Calculations on diffusion of the N vacancy along the Σ7 (321)[-111] symmetric tilt grain boundary in rock-salt TiN with DFT (r2SCAN) (remark: not checked against measurements) yield a segregation energy from the same defect in bulk TiN (negative if bound) of -0.39 eV.
With PW6B95-D3(BJ)//ωB97X-D3(BJ), we obtain for the product complex of the gas-phase protolysis MgCp2 + HI → MgCpI + CpH (singlet) (remark: not checked against measurements) an enthalpy at 298 K relative to the separated reactants of -81.9 kJ/mol.
With PBEsol ΔSCF on r2SCAN+rVV10 geometries, we obtain for a surface Zr atom (bonded to 6 O, and to F of the adsorbate; 1.5 Å below the adsorbate-free surface's top heavy atom; one of 2 alike) beside intact adsorbed WF6 on (-111)-oriented monoclinic ZrO2 after surface hydroxylation (4.5 × 10¹⁴ OH/cm² in bridging sites) (surface coverage 0.75 nm⁻²) (remark: its lab check passed, but had no case like this; a bond of the surface opens; less sure for a transition metal in a compound) a core-level Zr 3d5/2 binding-energy shift (relative to the substrate's own line) of 0.20 eV.
Calculations on a surface Al atom (bonded to 3 N, and to N of the adsorbate; 1.6 Å below the adsorbate-free surface's top heavy atom) beside intact adsorbed SiMe3(NMe2) on F-covered AlN(0001) (3 F per 4 topmost Al) (surface coverage 1.00 nm⁻²) with HSE06 ΔSCF on r2SCAN+rVV10 geometries (remark: its lab check passed, but had no case like this; the slab has an unscreened polarization field; the slab's own field lowers the top's lines by roughly 0.55 eV against the substrate's; a bond of the surface opens) yield a core-level Al 2p3/2 binding-energy shift (relative to the substrate's own line) of 0.39 eV.
Calculations on the aqueous cleavage of the Si-C bond of SiF3-CH2NH2 (a cluster model of a low-k film, as made or after a plasma) by HF (3 further explicit waters, etchant at 1 mol/L, associative path) with PBE0-D3(BJ)/SMD//B3LYP-D4 (remark: this method missed its lab check; the change with temperature is unreliable) yield a log10 of the Eyring rate per bond in s⁻¹ (80 °C, 1 mol/L of etchant) of -4.5.
Calculations on an ordered monolayer of the thiol C11H24S (R-SH → RS* + ½ H2, R = undecyl) on unmodified nickel (111) with BEEF-vdW on rev-vdW-DF2 geometries (remark: this kind of calculation missed its lab check) yield a packing density with the lowest energy per molecule (out of 3.85, 4.81 and 5.5) of 3.85 molecules/nm².
Calculations on a metal with a share of the trapped electrons at an O vacancy holding one H (charge -1; with two electrons trapped on metals) in amorphous 4:2:3 indium-gallium-zinc oxide with LAK on r2SCAN geometries (remark: such values missed their lab check, which had only other elements; a learned potential made the glass; most sites may ionize in a larger cell; some sites include a lasting rearrangement of the glass; most sites are probably less stable than at charge +1) yield a size of the quadrupole coupling C_Q of ¹¹⁵In (mean over the 10 sites where it's bonded to 4 O) of 242 MHz and a size of the quadrupole coupling C_Q of ¹¹⁵In (mean over the 5 sites where it's bonded to 5 O) of 212 MHz.
With rev-vdW-DF2, we obtain for N2H4 adsorbed on the Ir(211) surface precovered with 9.1 × 10^14 NH/cm² (1.09 nm² surface supercell) (remark: this method missed its lab check on clean surfaces) an adsorption energy (negative if bound) of -1.24 eV and a change in adsorption energy from the clean surface (positive if weaker) of 0.84 eV.
Calculations on the AbbA BccB → AbbA CaaC sliding transition in GaSe-type Ga2SSe bilayers with Se faces at the interface (S-Ga-Ga-Se below, Se-Ga-Ga-S above) (stacking written from the bottom layer up, anion sites capitalized) with r2SCAN+rVV10 (remark: not checked against measurements; the shear stress is rough) yield a peak interlayer shear stress of 248 MPa.
With LAK ΔSCF on r2SCAN geometries, we obtain for a Zr atom (bonded to 6 O at 2.04 to 2.25 Å; 3.4 Å from the defect's centre; 3.1 Å into the orthorhombic Hf0.5Zr0.5O2 from the electrode's outer plane that the polarization points towards) at C on O's site (in the electrode's outer plane that the polarization points towards) in a stack of o-phase Hf0.5Zr0.5O2 with W(001) top and bottom electrodes and 6.0 added O per nm² (remark: atoms' shifts narrowly missed their lab check; one small model of the interface; the stack has a lower, rebuilt form; atoms move off their sites; a final state screened by an electron from the metal, up to 1 eV under the poorly screened one; the oxide's binding energies are probably too high) a difference of the Zr 3d binding energy from that of gaseous ZrF4 (the solid's counted from the Fermi level, and the gas's from the vacuum level) of -9.18 eV.
Calculations on the reaction TiCl4* + H* → TiCl3* + HCl* on Al-terminated γ-TiAl(110) precovered with 8.8 H per nm² (1.37 nm² surface supercell) with harmonic transition-state theory on rev-vdW-DF2 (remark: this method missed its lab check on clean surfaces' barriers; the barrier may be too high, as the path starts above the reactants' lowest state; the layer rearranges into a higher form than its reference, and a lower one may exist; only an estimate, as no saddle converged; may be too fast, as any rise to the separated fragments isn't counted) yield a log10 of the forward rate constant in s⁻¹ (200 °C, per site at unit coverages) of -12.8, a log10 of the forward rate constant in s⁻¹ (300 °C, per site at unit coverages) of -8.1 and a log10 of the forward rate constant in s⁻¹ (400 °C, per site at unit coverages) of -4.8.
With r2SCAN+rVV10, we obtain for the (110) 180° domain wall in orthorhombic Pca21 Hf0.75Zr0.25O2 (with the tetragonal pattern reversed and the polar layers in register, cations ordered with one Zr in each 12-atom cell) a mean bond length of Zr (inside a domain) of 2.159 Å, a mean bond length of Hf (inside a domain) of 2.144 Å, a mean bond length of Hf (at the wall) of 2.145 Å, a mean bond length of Zr (at the wall) of 2.157 Å, a mean bond length of Zr (at the moving wall's transition state) of 2.158 Å and a mean bond length of Hf (at the moving wall's transition state) of 2.142 Å.
Calculations on a Zn atom (bonded to 5 O; 3.29 Å from the defect) at interstitial H (charge -1; as a hydroxyl; nearest metals In at 2.5 Å, In at 2.6 Å, Zn at 2.6 Å, Zn at 2.7 Å and Zn at 2.7 Å) in amorphous 3:1:2 indium-gallium-zinc oxide with HSE06 on r2SCAN geometries (remark: such values missed their lab check; a learned potential made the glass; metals trap two of the electrons, and in HSE06 such forms are almost never as stable as charge +1; includes a lasting rearrangement of the glass) yield a quadrupole coupling C_Q of ⁶⁷Zn of 24.1 MHz.
Calculations on the nearest metal to an H on metal at interstitial H (charge -1) in amorphous 2:3:1 indium-gallium-zinc oxide with DFT (r2SCAN) (remark: such values missed their lab check; a learned potential made the glass; some sites include a lasting rearrangement of the glass; most sites probably have a lower form) yield a size of the quadrupole coupling C_Q of ⁶⁷Zn (mean over 6 sites where that is Zn) of 22.1 MHz, a size of the quadrupole coupling C_Q of ⁶⁷Zn (lowest of 6 sites where that is Zn) of 7.8 MHz, a size of the quadrupole coupling C_Q of ⁶⁷Zn (highest of 6 sites where that is Zn) of 41.4 MHz, a scatter (1σ) of the size of the quadrupole coupling C_Q of ⁶⁷Zn (over 6 sites where that is Zn) of 12.6 MHz, a size of the quadrupole coupling C_Q of ⁶⁷Zn (mean over the 3 sites where it's bonded to 3 O and 1 H) of 26.1 MHz and a size of the quadrupole coupling C_Q of ⁶⁷Zn (mean over the 3 sites where it's bonded to 4 O and 1 H) of 18.0 MHz.
With PBE0-D3(BJ)/SMD//B3LYP-D4, we obtain for the HF-mediated oxidation of the Ge-H linkage of cluster GeH(SiH3)2-H (SiGe model) by peracetic acid in H2O (one-step oxidation mechanism, with 3 additional explicit waters, etchant as a preformed complex at 1 M) (remark: this method missed its lab check; B3LYP-D4 and ωB97M-V disagree, so the saddle may be misplaced; ωB97M-V's barriers for Ge and SiGe are far above those from measured etch rates) a Gibbs energy barrier at 25 °C (largest rise from the reactants or any minimum reached first) of 97.7 kJ/mol and a log10 of the Eyring rate per bond in s⁻¹ (25 °C, 1 mol/L of preassociated etchant) of -4.3.
With DFT (r2SCAN), we obtain for C substituting for O paired with Li substituting for Ga in monoclinic Ga2O3 (charge +2, on the O site with 3 Ga at 1.84 to 1.94 Å, the O site with 4 Ga at 1.87 to 2.07 Å and the Ga site with 6 O at 1.94 to 2.08 Å, atom: Li with 4 O at 1.81 to 2.25 Å and 1 C at 2.39 Å, part of the defect) a Bader charge of Li (ground state) of 0.85 e.